{"formula": "dissociation of adsorbed CH3N(C)CHCH(O)N(CH3)CH3 into adsorbed CH3N(C)CHCH(O)N(CH2)CH3 and H on Co(0001)", "xc": "harmonic transition-state theory on RPBE//rev-vdW-DF2", "log10 of the forward rate constant in s⁻¹ at 200 °C": 1.9, "log10 of the forward rate constant in s⁻¹ at 300 °C": 3.8, "log10 of the forward rate constant in s⁻¹ at 400 °C": 5.2, "log₁₀(k_−1/s⁻¹), reverse step, per site with θ = 1 for each reacting adsorbate, T = 300 °C": 5.2}
{"formula": "reaction IrO(MeCp)* → IrO* + (MeCp)* on Ir(100)", "xc": "harmonic transition-state theory on optB88-vdW//rev-vdW-DF2", "remark": "the same calculation in rev-vdW-DF2 missed its lab check on barriers; an adsorbate's ring lies on the surface, and has nearly left its metal", "log10 of the forward rate constant in s⁻¹ at 200 °C": 10.3, "log10 of the forward rate constant in s⁻¹ at 300 °C": 10.8, "log10 of the forward rate constant in s⁻¹ at 400 °C": 11.1}
{"formula": "reaction SiF2CH3* → CH3* + SiF2* on Mo/Si-terminated tetragonal MoSi2(110)", "xc": "harmonic transition-state theory on r²SCAN+rVV10//rev-vdW-DF2", "remark": "the same calculation in rev-vdW-DF2 missed its lab check on barriers", "log10 of the forward rate constant in s⁻¹ at 200 °C": 2.2, "log10 of the forward rate constant in s⁻¹ at 300 °C": 3.9, "log10 of the forward rate constant in s⁻¹ at 400 °C": 5.2, "log₁₀(k_−1/s⁻¹), reverse step, per site with θ = 1 for each reacting adsorbate, T = 300 °C": 8.9}
{"formula": "reaction Ti(CH3CH(CH3)O)4* → Ti(CH3CH(CH3)O)3(CH3C(CH3)O)* + H* on Si-terminated C54-TiSi2(111) precovered with 3.3 N(CH3)2 per nm²", "case": "lateral cell area: 1.82 nm²", "xc": "harmonic transition-state theory on rev-vdW-DF2", "remark": "this method missed its lab check on clean surfaces' barriers; may be too fast, as any rise to the separated fragments isn't counted", "log10 of the forward rate constant in s⁻¹ at 200 °C": -3.3, "log10 of the forward rate constant in s⁻¹ at 300 °C": -0.3, "log10 of the forward rate constant in s⁻¹ at 400 °C": 1.8, "log₁₀ of the reaction probability per gas-surface collision at 300 °C, without blocking by the layer": -11.9}
{"formula": "HCHO* dissociation to CH2* + O* on F/Ru(0001) with 11.8 F atoms/nm²", "case": "lateral cell area: 1.02 nm²", "xc": "harmonic transition-state theory on optB88-vdW//rev-vdW-DF2", "remark": "the same calculation in rev-vdW-DF2 missed its lab check on clean surfaces' barriers; the barrier may be far too high, as the path may not begin at the reactant's lowest pose", "log10 of the forward rate constant in s⁻¹ at 200 °C": -10.5, "log10 of the forward rate constant in s⁻¹ at 300 °C": -6.6, "log10 of the forward rate constant in s⁻¹ at 400 °C": -3.8, "log₁₀(k_−1/s⁻¹), reverse step, per site with θ = 1 for each reacting adsorbate, T = 300 °C": 1.0, "log₁₀ of the reaction probability per gas-surface collision at 300 °C, without blocking by the layer": -12.9}
{"formula": "SiCl2OH* → SiClOH* + Cl* on the Si-terminated Mo5Si3(110) surface", "xc": "harmonic transition-state theory on r²SCAN+rVV10//rev-vdW-DF2", "remark": "the same calculation in rev-vdW-DF2 missed its lab check on barriers", "log10 of the forward rate constant in s⁻¹ at 200 °C": 7.0, "log10 of the forward rate constant in s⁻¹ at 300 °C": 8.1, "log10 of the forward rate constant in s⁻¹ at 400 °C": 8.8, "log₁₀(k_−1/s⁻¹), reverse step, per site with θ = 1 for each reacting adsorbate, T = 300 °C": 3.4}
{"formula": "CH3NH2* → CH3NH* + H* on the Al-terminated D0₂₃ ZrAl3(110) surface", "xc": "harmonic transition-state theory on rev-vdW-DF2", "remark": "this method missed its lab check on barriers; a stray imaginary mode, so a lower structure may lie near", "log10 of the forward rate constant in s⁻¹ at 200 °C": 4.4, "log10 of the forward rate constant in s⁻¹ at 300 °C": 6.1, "log10 of the forward rate constant in s⁻¹ at 400 °C": 7.2, "log₁₀(k_−1/s⁻¹), reverse step, per site with θ = 1 for each reacting adsorbate, T = 300 °C": -1.6, "log10 of the reaction probability per incident gas molecule at 300 °C": -1.2}
{"formula": "the reaction AlCl2* + CuCl* → AlCl3* + Cu* on Al/Cu-terminated η2-CuAl(001) (axes b < c < a)", "xc": "harmonic transition-state theory on RPBE//rev-vdW-DF2", "remark": "the saddle is only one stage's, and another may be higher; DFT didn't follow the whole path", "200 °C forward rate constant per site at unit coverages, log10(k/s⁻¹)": 11.3, "300 °C forward rate constant per site at unit coverages, log10(k/s⁻¹)": 11.5, "400 °C forward rate constant per site at unit coverages, log10(k/s⁻¹)": 11.7, "log₁₀(k_−1/s⁻¹), reverse step, per site with θ = 1 for each reacting adsorbate, T = 300 °C": 10.6}
{"formula": "decomposition of chemisorbed or physisorbed CH2 to surface-bound CH and H on Al/Ru-terminated RuAl(110)", "xc": "harmonic transition-state theory on optB88-vdW//rev-vdW-DF2", "remark": "the same calculation in rev-vdW-DF2 missed its lab check on barriers", "log10 of the forward rate constant in s⁻¹ at 200 °C": 11.2, "log10 of the forward rate constant in s⁻¹ at 300 °C": 11.6, "log10 of the forward rate constant in s⁻¹ at 400 °C": 11.8, "log₁₀(k_−1/s⁻¹), reverse step, per site with θ = 1 for each reacting adsorbate, T = 300 °C": 5.4}
{"formula": "the reaction Mo(N(CH3)2)4* → Mo(CH3NCH2)(N(CH3)2)3* + H* on Mo(110) precovered with 14.3 Al per nm²", "case": "1.75 nm² cell", "xc": "harmonic transition-state theory on rev-vdW-DF2", "remark": "this method missed its lab check on clean surfaces' barriers; the barrier may be too high, as the path starts above the reactants' lowest state; may be too fast, as any rise to the separated fragments isn't counted", "log10 of the forward rate constant in s⁻¹ at 200 °C": 4.6, "log10 of the forward rate constant in s⁻¹ at 300 °C": 6.0, "log10 of the forward rate constant in s⁻¹ at 400 °C": 7.0, "log10 of the reaction probability per incident gas molecule at 300 °C": -3.2}
{"formula": "reaction Ni(iPr-amd)2* + H* → Ni(iPr-amd)* + HiPr-amd* on Al-terminated Ni2Al3(10-11)", "case": "HiPr-amd: N,N'-diisopropylacetamidine, iPr-amd: N,N'-diisopropylacetamidinate", "xc": "harmonic transition-state theory on optB88-vdW//rev-vdW-DF2", "remark": "the same calculation in rev-vdW-DF2 missed its lab check on barriers; the barrier may be far too high, as the path may not begin at the reactant's lowest pose", "200 °C forward rate constant per site at unit coverages, log10(k/s⁻¹)": -5.6, "300 °C forward rate constant per site at unit coverages, log10(k/s⁻¹)": -2.2, "400 °C forward rate constant per site at unit coverages, log10(k/s⁻¹)": 0.2, "log₁₀(k_−1/s⁻¹), reverse step, per site with θ = 1 for each reacting adsorbate, T = 300 °C": -6.5}
{"formula": "the reaction CH3OH* + F* → CH3O* + HF* on Rh(111) precovered with 9.9 F per nm²", "case": "1.01 nm² cell", "xc": "harmonic transition-state theory on rev-vdW-DF2", "remark": "this method missed its lab check on clean surfaces' barriers", "200 °C forward rate constant per site at unit coverages, log10(k/s⁻¹)": 6.1, "300 °C forward rate constant per site at unit coverages, log10(k/s⁻¹)": 7.4, "400 °C forward rate constant per site at unit coverages, log10(k/s⁻¹)": 8.4}
{"formula": "the reaction Ti(CH3)Cl3* + H* → TiCl3* + CH4* on Si/Ti-terminated Ti5Si3(0001)", "xc": "harmonic transition-state theory on rev-vdW-DF2", "remark": "this method missed its lab check on barriers; the program warned about an electronic state; a much lower path may exist", "200 °C forward rate constant per site at unit coverages, log10(k/s⁻¹)": -7.4, "300 °C forward rate constant per site at unit coverages, log10(k/s⁻¹)": -3.8, "400 °C forward rate constant per site at unit coverages, log10(k/s⁻¹)": -1.3, "log₁₀(k_−1/s⁻¹), reverse step, per site with θ = 1 for each reacting adsorbate, T = 300 °C": -6.0}
{"formula": "reaction Si3H8* + Cl* → SiH3SiH2SiH2* + HCl* on Ru/Si-terminated CsCl-type RuSi(110) precovered with 7.2 Cl per nm²", "case": "lateral cell area: 0.97 nm²", "xc": "harmonic transition-state theory on optB88-vdW//rev-vdW-DF2", "remark": "the same calculation in rev-vdW-DF2 missed its lab check on clean surfaces' barriers; the surface itself rearranges; the layer rearranges into a higher form than its reference, and a lower one may exist; it may split as it lands; the barrier may be too high, as the path starts above the reactants' lowest state; the barrier may be too low, as DFT didn't follow the whole path", "200 °C forward rate constant per site at unit coverages, log10(k/s⁻¹)": -11.7, "300 °C forward rate constant per site at unit coverages, log10(k/s⁻¹)": -7.2, "400 °C forward rate constant per site at unit coverages, log10(k/s⁻¹)": -4.1}
{"formula": "elementary step CH3C(CH)N* → CH2C(CH)N* + H* on the Al/Cu-terminated θ-CuAl2(101) surface", "xc": "harmonic transition-state theory on RPBE//rev-vdW-DF2", "remark": "the surface itself rearranges", "log10 of the forward rate constant in s⁻¹ at 200 °C": -0.6, "log10 of the forward rate constant in s⁻¹ at 300 °C": 1.6, "log10 of the forward rate constant in s⁻¹ at 400 °C": 3.3, "log₁₀(k_−1/s⁻¹), reverse step, per site with θ = 1 for each reacting adsorbate, T = 300 °C": 6.2}
{"formula": "reaction Hf(MeCp)2(NH)* + H* → Hf(MeCp)(NH)* + MeCpH* on Hf/N-terminated HfN(100)", "case": "MeCpH: 1-methylcyclopentadiene", "xc": "harmonic transition-state theory on rev-vdW-DF2", "remark": "this method missed its lab check on barriers; an adsorbate's ring lies on the surface, and has nearly left its metal; the barrier may be far too high, as the path may not begin at the reactant's lowest pose; only an estimate, as no saddle converged", "200 °C forward rate constant per site at unit coverages, log10(k/s⁻¹)": -3.9, "300 °C forward rate constant per site at unit coverages, log10(k/s⁻¹)": -0.9, "400 °C forward rate constant per site at unit coverages, log10(k/s⁻¹)": 1.2}
{"formula": "reaction Ni(CH2CHCH2)(Cp)* → Ni(CH2CCH2)(Cp)* + H* on Ni-terminated δ-Ni2Si(100) (axes b < a < c) precovered with 2.9 N(CH3)2 per nm²", "case": "lateral cell area: 1.05 nm²", "xc": "harmonic transition-state theory on rev-vdW-DF2", "remark": "this method missed its lab check on clean surfaces' barriers; the layer rearranges into a higher form than its reference, and a lower one may exist; an adsorbate's ring lies on the surface, and has nearly left its metal; may be too fast, as any rise to the separated fragments isn't counted", "log10 of the forward rate constant in s⁻¹ at 200 °C": 3.3, "log10 of the forward rate constant in s⁻¹ at 300 °C": 5.1, "log10 of the forward rate constant in s⁻¹ at 400 °C": 6.4}
{"formula": "the reaction cyclo[CCHCHCHCH]* → cyclo[CCCHCHCH]* + H* on Si-terminated PtSi(011) (axes b < a < c) precovered with 12.7 Pt per nm²", "case": "1.58 nm² cell", "xc": "harmonic transition-state theory on r²SCAN+rVV10//rev-vdW-DF2", "remark": "the same calculation in rev-vdW-DF2 missed its lab check on clean surfaces' barriers; the surface itself rearranges; the layer rearranges into a lower form than its reference; an adsorbed state may be short-lived; the layer has a lower arrangement that the search missed; counts from the reactant's rearranged layer; the top may be too high, as its layer is in a higher form than the reactant's; the layer is metastable", "log10 of the forward rate constant in s⁻¹ at 200 °C": 4.5, "log10 of the forward rate constant in s⁻¹ at 300 °C": 6.0, "log10 of the forward rate constant in s⁻¹ at 400 °C": 7.2}
{"formula": "fragmentation of Si(CH3)2(OC(CH3)(CHC(CH3)(O))) adsorbed on Pt(111) into the surface species Si(CH3)2 and 2,4-pentanedionate", "case": "acac: acetylacetonate", "xc": "harmonic transition-state theory on r²SCAN+rVV10//rev-vdW-DF2", "remark": "the same calculation in rev-vdW-DF2 missed its lab check on barriers", "log10 of the forward rate constant in s⁻¹ at 200 °C": 5.8, "log10 of the forward rate constant in s⁻¹ at 300 °C": 7.4, "log10 of the forward rate constant in s⁻¹ at 400 °C": 8.5, "log₁₀(k_−1/s⁻¹), reverse step, per site with θ = 1 for each reacting adsorbate, T = 300 °C": 10.5}
{"formula": "Cl loss from WCl6* to give WCl5* and Cl* on the Si-terminated (112) facet of tetragonal-phase WSi2 already carrying 4.8 I adatoms per nm²", "case": "lateral cell area: 1.24 nm²", "xc": "harmonic transition-state theory on optB88-vdW//rev-vdW-DF2", "remark": "the same calculation in rev-vdW-DF2 missed its lab check on clean surfaces' barriers; the layer rearranges into a higher form than its reference, and a lower one may exist; the saddle has no imaginary mode on a rigid slab; may be too fast, as any rise to the separated fragments isn't counted", "log10 of the forward rate constant in s⁻¹ at 200 °C": 9.9, "log10 of the forward rate constant in s⁻¹ at 300 °C": 10.4, "log10 of the forward rate constant in s⁻¹ at 400 °C": 10.7}
{"formula": "surface SiH3N(CH3)2 splitting into N(CH3)2 and SiH3, all adsorbed, on Ni/Si-terminated NiSi(111) precovered with 1.9 acac per nm²", "case": "1.54 nm² cell, acac: acetylacetonate", "xc": "harmonic transition-state theory on RPBE//rev-vdW-DF2", "remark": "an adsorbed state may be short-lived; no saddle, and the path may rise further; may be too fast, as any rise to the separated fragments isn't counted; the reactant is unbound in this method, so this means little", "log10 of the forward rate constant in s⁻¹ at 200 °C": 3.8, "log10 of the forward rate constant in s⁻¹ at 300 °C": 5.0, "log10 of the forward rate constant in s⁻¹ at 400 °C": 5.8}
{"formula": "SiH4(a) → SiH3(a) + H(a) on Si-terminated NbSi2(10-12) predosed to a coverage of 9.1 Cl atoms/nm²", "case": "lateral cell area: 1.53 nm²", "xc": "harmonic transition-state theory on RPBE//rev-vdW-DF2", "remark": "the surface itself rearranges; an adsorbed state may be short-lived; the layer has a lower arrangement that the search missed; the layer rearranges into a higher form than its reference, and a lower one may exist; the search may have missed a lower arrangement of the layer; may include a further rebuilding of the surface; the barrier may be far too high, as the top wasn't joined to the reactant; no saddle, as the path falls straight to the products; the reactant is unbound in this method, so this means little", "log10 of the forward rate constant in s⁻¹ at 200 °C": 3.1, "log10 of the forward rate constant in s⁻¹ at 300 °C": 4.3, "log10 of the forward rate constant in s⁻¹ at 400 °C": 5.2}
{"formula": "SiHCl3(ad) → SiCl3(ad) + H(ad) on Co/Si-terminated CoSi(100) precovered with 20.5 × 10¹⁴ Co atoms/cm²", "case": "lateral cell area: 1.17 nm²", "xc": "harmonic transition-state theory on optB88-vdW//rev-vdW-DF2", "remark": "the same calculation in rev-vdW-DF2 missed its lab check on clean surfaces' barriers; it may split as it lands; the path may rise further; only an estimate, as no saddle converged; may be too fast, as any rise to the separated fragments isn't counted; further bonds break past the saddle", "log10 of the forward rate constant in s⁻¹ at 200 °C": 7.7, "log10 of the forward rate constant in s⁻¹ at 300 °C": 8.4, "log10 of the forward rate constant in s⁻¹ at 400 °C": 8.9}
{"formula": "reaction Sc(Me-amd)Cp2* → Sc(cyclo[CCHCHCHCH])(Me-amd)(Cp)* + H* on Al/Sc-terminated Al3Sc(111) precovered with 15.3 Al per nm²", "case": "2.03 nm² cell, Me-amd: N,N'-dimethylacetamidinate", "xc": "harmonic transition-state theory on RPBE//rev-vdW-DF2", "remark": "the surface itself rearranges; the layer rearranges into a higher form than its reference, and a lower one may exist; the barrier may be too low, as DFT didn't follow the whole path; only an estimate, as no saddle converged; may be too fast, as any rise to the separated fragments isn't counted; the reactant is unbound in this method, so this means little", "log10 of the forward rate constant in s⁻¹ at 200 °C": 0.8, "log10 of the forward rate constant in s⁻¹ at 300 °C": 2.7, "log10 of the forward rate constant in s⁻¹ at 400 °C": 3.9}